First-principles data

Q: What does RPBE at r2SCAN's lattice give for magnesium replacing silicon next to vanadium replacing silicon in 4H-SiC (4H polytype, charge state -1, point group Cs) (remark: the structure may be metastable in r2SCAN)?
A: The mean distance from Mg to 4 C neighbours (for the defect's Mg) is 2.090 Å.